Relaxed structures from a DFT study of interstitial O near the interface of monoclinic HfO2(001) on amorphous SiO2

They can include metastable forms and reference structures, such as a clean host or a free molecule. Learned potentials proposed many of the starting structures, and made any amorphous part.

A periodic cell (Hf100O357Si78, charge -2), relaxed in HSE06:
535
Lattice="11.5873 11.5557 0 -11.3424 11.5557 0 0 0 26.6217" pbc="T T T"
O 0.549 4.066 0.048
O 3.412 11.264 0.005
O -0.96 1.815 0.114
O 2.871 8.616 0.071
O -3.529 8.79 0.08
O 7.967 8.828 0.111
O -7.984 11.317 0.102
O 3.024 20.161 0.138
O 1.167 6.72 0.184
O -0.499 13.2 0.178
O 0.659 15.675 0.223
O 6.452 15.687 0.228
O 1.32 18.292 0.228
O -5.153 15.709 0.328
O -1.769 5.319 0.485
O 0.601 9.293 0.543
O -8.532 13.853 0.521
O 0.73 20.881 0.504
O -1.718 16.881 0.597
O 5.47 7.026 0.741
Hf -5.663 11.443 0.68
Hf 5.599 11.39 0.727
O -3.778 11.835 0.655
O 7.507 11.841 0.673
Hf 3.566 6.793 0.948
O -6.084 6.976 0.981
Hf -1.458 9.025 0.967
Hf -1.32 20.564 0.978
Hf 3.566 18.287 1.109
Hf 0.796 2.22 1.229
Hf -3.591 4.508 1.255
Hf -3.554 16.046 1.283
Hf 9.209 12.341 1.414
Hf -2.057 12.392 1.4
Hf 1.263 13.84 1.443
Hf -6.584 14.755 1.402
Hf 5.054 14.793 1.357
Hf 2.419 10.11 1.54
Hf 0.151 5.587 1.581
Hf -9.012 10.102 1.567
Hf -4.646 8.008 1.681
Hf 6.845 7.973 1.688
Hf 0.278 17.16 1.674
O 3.648 4.909 1.766
O 1.348 11.826 1.82
O -10.12 11.867 1.782
O -2.95 14.253 1.807
O 8.488 14.254 1.827
O 3.836 16.336 1.818
O 5.902 9.711 1.888
O -5.587 9.768 1.886
O -0.828 7.349 1.99
O -0.68 18.943 2.042
O -3.681 6.205 2.439
O -1.281 10.702 2.392
O 10.129 10.693 2.396
O -5.828 13.01 2.364
O 5.642 13.124 2.409
O 0.927 3.779 2.538
O 3.307 8.369 2.55
O 3.113 13.991 2.507
O -3.593 17.724 2.5
O -8.124 8.402 2.609
O -0.616 1.739 2.74
O -2.822 8.705 2.706
O 8.626 8.67 2.725
O 3.962 11.022 2.66
O 1.028 15.464 2.71
O 1.702 6.274 2.808
O -7.595 10.987 2.812
O -0.441 13.326 2.797
O -5.005 15.564 2.844
O 6.489 15.628 2.775
O 1.958 17.854 2.754
O -1.147 5.109 3.197
O -7.774 14.413 3.228
O 1.307 9.744 3.314
O -3.104 12.149 3.296
O 8.28 12.132 3.305
O -1.038 16.699 3.279
O 1.39 21.282 3.269
O 5.885 7.578 3.489
O -5.425 7.691 3.579
Hf -11.11 11.543 3.648
Hf 2.636 4.618 3.693
Hf -1.973 6.983 3.693
Hf 4.844 9.373 3.716
Hf 0.355 11.556 3.676
Hf -4.148 13.84 3.694
Hf 7.249 13.864 3.713
Hf 2.927 15.932 3.71
Hf -1.836 18.542 3.735
Hf -6.592 9.386 3.763
Hf -7.352 12.622 4.042
Hf 4.025 12.73 4.026
Hf -0.603 3.351 4.147
Hf 1.778 7.927 4.127
Hf -2.775 10.324 4.091
Hf 8.665 10.309 4.103
Hf 1.941 19.455 4.132
Hf -5.163 5.734 4.157
Hf -0.445 14.919 4.202
Hf -5.012 17.251 4.192
O -4.787 10.13 4.448
O -9.391 12.35 4.416
O 2.045 12.375 4.445
O 4.416 17.265 4.353
O -2.586 3.038 4.504
O 4.335 5.381 4.487
O 6.664 10.02 4.454
O -2.472 14.624 4.528
O 4.326 14.726 4.522
O -0.238 7.555 4.555
O -0.086 19.118 4.572
O 10.555 10.561 5.043
O 6.022 12.805 5.025
O -5.455 12.903 5.044
O 1.317 3.634 5.095
O -3.237 5.955 5.104
O 3.645 8.236 5.144
O -0.904 10.536 5.062
O -3.119 17.509 5.148
O -7.8 8.304 5.178
O 1.478 15.126 5.187
O -0.3 1.47 5.335
O 4.346 10.695 5.287
O 6.768 15.353 5.34
O 2.074 6.061 5.405
O -2.511 8.401 5.362
O -7.062 10.755 5.367
O -0.211 13.014 5.374
O -4.721 15.358 5.409
O 2.168 17.644 5.435
O -2.368 19.949 5.382
O -0.955 4.398 5.939
O 1.367 8.9 5.941
O -3.163 11.315 5.937
O 8.283 11.284 5.933
O -7.734 13.617 5.908
O 1.506 20.535 5.925
O -0.822 15.953 5.993
O -5.495 6.554 6.078
O 5.96 6.606 6.057
O 3.706 13.147 6.228
Hf 1.598 1.752 6.275
Hf -2.987 4.071 6.321
Hf -0.614 8.624 6.333
Hf -5.16 10.992 6.302
Hf 6.247 11.01 6.255
Hf 4.045 17.963 6.335
Hf -0.461 20.18 6.337
Hf 3.933 6.371 6.366
Hf 1.703 13.26 6.357
Hf -2.844 15.631 6.36
Hf 5.303 14.342 6.542
Hf -8.35 9.682 6.747
Hf 3.098 9.658 6.718
Hf -1.43 11.979 6.728
Hf 10.022 11.982 6.697
Hf -6.013 14.33 6.72
Hf 0.772 5.071 6.776
Hf -3.759 7.361 6.771
Hf 0.93 16.625 6.801
Hf -3.641 18.931 6.798
O 1.956 11.323 7.003
O -9.321 11.465 7.049
O 4.37 4.547 7.15
O -4.756 9.137 7.085
O 6.706 9.14 7.096
O 9.099 13.804 7.11
O 4.387 16.101 7.054
O -0.158 6.856 7.232
O -2.369 13.803 7.152
O -0.026 18.417 7.248
O 6.328 12.641 7.622
O -0.459 21.847 7.641
O 1.652 3.366 7.71
O -2.882 5.68 7.749
O -0.614 10.266 7.67
O -5.127 12.629 7.669
O -7.462 7.981 7.767
O 4.001 7.964 7.759
O 1.777 14.908 7.766
O -2.769 17.229 7.793
O 0.105 1.301 7.944
O -6.668 10.54 7.942
O 4.763 10.544 7.892
O 7.152 15.226 7.944
O 2.447 5.924 8.037
O -2.117 8.199 8.034
O 0.219 12.85 7.988
O -4.315 15.198 8.009
O -1.985 19.762 8.04
O 2.562 17.502 8.055
O 2.03 9.297 8.531
O -2.52 11.649 8.543
O 8.95 11.659 8.51
O -7.061 13.999 8.543
O 2.134 20.876 8.512
O -0.313 4.712 8.608
O 4.486 14.089 8.554
O -0.182 16.275 8.646
O -4.784 7.062 8.675
O 6.66 7.051 8.687
Hf 7.989 13.452 8.836
Hf -5.795 8.819 8.931
Hf 5.657 8.831 8.908
Hf -10.381 11.126 8.868
Hf 1.078 11.086 8.881
Hf -3.426 13.443 8.911
Hf 3.318 4.214 8.966
Hf 3.448 15.784 8.962
Hf -1.239 6.515 9.052
Hf -1.107 18.078 9.066
Hf 4.818 12.212 9.204
Hf 9.371 9.857 9.337
Hf -6.637 12.167 9.288
Hf 0.143 2.899 9.36
Hf -4.365 5.211 9.381
Hf 2.486 7.55 9.447
Hf -2.09 9.836 9.361
Hf 0.285 14.461 9.392
Hf -4.243 16.78 9.439
Hf 2.612 19.124 9.446
O 2.812 11.892 9.588
O 7.388 9.546 9.713
O -4.076 9.55 9.734
O -8.636 11.823 9.671
O -1.846 2.453 9.843
O 5.216 16.521 9.821
O 0.519 7.103 9.922
O -1.707 14.01 9.89
O -6.251 16.46 9.864
O 0.65 18.681 9.929
O -0.217 10.119 10.222
O 6.698 12.404 10.218
O -0.095 21.699 10.197
O 2.009 3.185 10.303
O -4.757 12.412 10.264
O 2.148 14.757 10.326
O -2.515 5.375 10.366
O 4.417 7.743 10.389
O -7.042 7.762 10.388
O -2.386 16.951 10.422
O 0.459 1 10.543
O -6.326 10.245 10.517
O 5.122 10.238 10.478
O -4.009 14.862 10.545
O 7.431 14.86 10.487
O 2.827 5.6 10.635
O 0.583 12.547 10.57
O 2.953 17.174 10.64
O -1.782 7.907 10.741
O -1.651 19.474 10.743
O 4.435 13.173 11.038
O 2.099 8.821 11.114
O 8.96 10.952 11.13
O -7.028 13.192 11.074
O 2.227 20.408 11.113
O -0.226 3.878 11.241
O -2.495 10.955 11.154
O -0.09 15.434 11.275
Hf -2.268 3.636 11.539
O -4.747 6.136 11.527
Hf -9.027 12.776 11.517
Hf 2.45 12.784 11.497
O -4.635 17.686 11.525
Hf 4.703 5.934 11.619
Hf -4.404 10.467 11.605
Hf 7.046 10.463 11.569
Hf -2.127 15.196 11.596
Hf 4.842 17.504 11.604
Hf 0.105 8.248 11.708
Hf 6.241 13.757 11.746
Hf 0.235 19.816 11.709
Hf -0.707 11.531 11.849
Hf 10.745 11.538 11.815
Hf -5.216 13.767 11.797
Hf -7.619 9.482 11.891
Hf 3.849 9.463 11.868
Hf 1.541 4.593 12.017
Hf 1.682 16.159 12.03
O 2.987 11.132 12.286
Hf -3.065 7.039 12.389
O -3.943 8.772 12.393
O 7.508 8.766 12.362
O -8.444 11.159 12.354
O 5.124 15.422 12.441
Hf -2.932 18.599 12.37
O -6.336 15.421 12.497
O 1.447 6.864 12.572
O 1.586 18.441 12.576
O -0.448 9.83 12.725
O -0.331 21.405 12.71
O 2.532 2.897 12.844
O -1.712 13.203 12.814
O 9.747 13.204 12.774
O -4.15 12.236 12.887
O 7.307 12.231 12.85
O 2.664 14.452 12.851
O -7.457 7.724 12.992
O 3.991 7.713 12.995
O 7.724 14.63 12.997
O -2.133 4.947 13.054
O -6.017 10.514 13.091
O 5.431 10.518 13.063
O -3.732 14.634 13.053
O -1.988 16.5 13.108
O -0.991 7.067 13.195
O -10.671 12.21 13.151
O 0.8 12.211 13.184
O -0.859 18.633 13.182
O 3.278 5.391 13.269
O 3.42 16.955 13.263
Si -7.357 14.673 13.539
Si 4.129 14.686 13.516
O 0.458 4.767 13.644
Si 2.705 6.881 13.581
O -6.574 13.166 13.609
O 4.903 13.174 13.573
Si 8.354 13.265 13.604
Si 2.848 18.445 13.578
Si -3.102 13.264 13.651
O 0.607 16.35 13.663
Si -0.898 5.562 13.918
Si -0.748 17.147 13.942
Si -6.325 11.616 14.232
Si 5.144 11.628 14.204
O 1.592 9.822 14.284
O 1.722 21.374 14.261
O -3.411 6.913 14.377
O -3.277 18.49 14.36
Si -10.659 11.27 14.453
Si 0.805 11.275 14.484
O 3.895 11.11 15.044
O 4.075 15.112 15.029
O 2.292 7.399 15.062
O -0.699 11.003 15.077
O 10.774 10.996 15.066
O -7.555 11.062 15.081
O -7.464 15.079 15.056
O 2.443 18.961 15.061
O 8.307 13.245 15.229
O -3.161 13.238 15.277
O -5.223 11.805 15.388
O 6.246 11.808 15.362
O -1.101 5.317 15.513
Si 1.622 8.796 15.545
O -0.914 16.949 15.549
Si 1.736 20.345 15.522
O -2.492 9.072 15.571
O 8.955 9.088 15.6
O -9.855 11.954 15.709
Si -3.233 7.63 15.787
O 1.602 11.94 15.755
Si -3.133 19.196 15.777
O 0.189 20.168 15.927
O 0.087 8.654 16.013
Si -1.117 9.756 16.03
Si -0.984 21.298 16.012
Si -4.47 12.94 16.233
Si 7.016 12.935 16.204
Si -8.59 11.123 16.297
Si 2.898 11.126 16.296
O 6.749 7.84 16.421
O -5.363 14.292 16.441
O -4.676 7.823 16.47
O 6.126 14.282 16.452
Si -6.756 15.133 16.488
Si 4.74 15.138 16.482
O -9.029 9.594 16.675
O 2.501 9.585 16.667
O 4.759 5.149 16.794
O 4.913 16.703 16.822
Si -1.213 5.783 17.049
O -2.413 6.856 16.984
O -2.354 18.401 16.988
Si -1.101 17.392 17.087
O 0.18 6.46 17.517
O -1.276 10.315 17.519
O 10.289 10.278 17.517
O -7.832 14.514 17.509
O 3.632 14.512 17.463
O -7.967 11.87 17.574
O 3.538 11.87 17.566
O 7.373 12.305 17.647
O 0.226 18.15 17.617
O -6.897 7.705 17.658
O 4.566 7.694 17.684
O -4.161 12.33 17.697
Si -5.385 8.297 17.82
Si 6.076 8.306 17.793
O -5.138 9.882 17.897
O 6.314 9.892 17.87
Si 4.297 17.708 17.937
Si 4.203 6.133 17.958
O 2.709 17.565 18.073
O -1.466 4.628 18.201
O 2.631 5.963 18.184
O -1.315 16.211 18.223
Si -8.288 13.243 18.374
Si 3.203 13.248 18.354
O 1.483 1.719 18.707
Si -4.447 11.086 18.724
Si 7.058 11.076 18.681
O 1.632 13.266 18.691
Si 1.18 6.32 18.768
Si 1.313 17.928 18.78
Si -1.423 10.594 19.084
Si 10.085 10.554 19.076
O -4.861 7.679 19.238
O 6.657 7.696 19.192
O 5.006 5.645 19.269
O 8.484 10.661 19.344
O 5.005 17.241 19.308
O -3.014 10.722 19.398
O -0.604 11.935 19.431
O 10.869 11.906 19.453
O 1.249 7.687 19.598
Si -0.791 4.346 19.679
O 0.616 5.147 19.724
O -7.387 13.286 19.695
O 4.127 13.314 19.659
Si -0.618 15.922 19.693
O 0.79 16.723 19.718
O 1.473 19.261 19.659
O 5.997 11.434 19.833
Si 0.519 13.01 19.844
Si 0.375 1.455 19.861
O -0.756 9.388 19.934
O -5.542 11.39 19.867
O -0.581 20.922 19.948
O -0.478 2.806 20.006
O -0.303 14.38 20.006
Si -5.388 6.417 20.102
Si 6.157 6.435 20.069
O -4.161 5.408 20.321
O -3.937 17.027 20.34
O 1.797 10.086 20.38
Si 0.691 8.896 20.483
O -9.636 10.119 20.476
Si 0.866 20.462 20.526
Si 4.959 12.353 20.648
Si -6.533 12.355 20.69
O -1.733 4.833 20.899
O -1.534 16.415 20.934
O -10.163 12.55 21.209
O 1.327 12.509 21.174
O 3.821 11.493 21.442
Si -3.191 4.991 21.545
O -6.032 6.794 21.546
O 5.47 6.832 21.49
Si 2.224 11.18 21.514
O -5.505 13.291 21.492
O 5.933 13.268 21.532
Si -9.268 11.237 21.604
O -7.667 11.561 21.569
Si -2.995 16.575 21.573
O 0.533 8.46 22.035
O 5.297 15.728 22.043
O -6.094 15.764 21.997
O -3.578 15.15 22.146
O 0.692 20.027 22.077
O 7.83 15.141 22.172
Si 6.333 14.538 22.425
Si -5.079 14.56 22.374
Si 5.051 5.71 22.581
O -3.195 6.196 22.648
Si 5.137 17.228 22.643
O -3.027 17.748 22.71
O 1.813 10.51 22.935
O -9.751 10.61 23.036
O 3.557 5.824 23.115
O 3.673 17.405 23.231
Si 0.754 9.339 23.383
Si 0.882 20.88 23.438
O -5.429 5.772 23.89
O -0.666 9.916 23.858
O -5.264 14.006 23.89
O 6.163 13.987 23.941
O -5.321 17.406 23.861
Si -4.062 6.595 23.977
Si -3.926 18.173 24.015
O -0.561 21.345 23.971
O -4.398 8.145 24.238
O 7.124 8.178 24.269
O 10.284 12.234 24.335
O -0.235 2.97 24.425
O 1.743 4.607 24.351
O -3.172 10.347 24.444
O -1.344 12.33 24.416
O 3.745 12.761 24.426
O 8.279 10.415 24.502
O 1.797 16.34 24.485
Si 3.236 5.148 24.564
O 1.293 8.42 24.594
O -7.787 12.978 24.605
O 0.14 14.406 24.558
O 1.498 19.971 24.617
O -0.692 5.506 24.732
Si 3.338 16.698 24.666
Si -1.671 10.784 24.769
Si 9.809 10.755 24.811
O -0.682 16.877 24.843
Si 4.855 13.877 24.882
Si -6.507 13.972 24.903
O 4.187 15.332 24.883
O -7.156 15.436 24.915
Si 0.358 4.336 25.064
O 1.213 11.998 25.138
Si -0.357 1.598 25.223
Si -0.104 12.975 25.227
Si 0.494 15.83 25.22
O -3.249 6.05 25.261
Si -4.181 9.388 25.275
Si 7.28 9.421 25.322
O -3.182 17.591 25.328
Si 2.723 12.377 25.649
Si -1.717 6.238 25.739
O 3.445 6.183 25.72
O -5.473 10.225 25.709
O -10.189 12.637 25.685
O 5.95 10.198 25.758
Si -1.639 17.726 25.816
O 3.661 17.639 25.879
O -1.275 7.745 25.974
Si -8.55 12.642 26.002
O -1.158 19.232 26.017
Si 1.364 8.211 26.192
Si 1.527 19.768 26.219
O -1.49 10.704 26.381
O 9.955 10.759 26.426
O -6.088 13.387 26.371
O 5.22 13.382 26.404
O 2.466 13.728 26.494
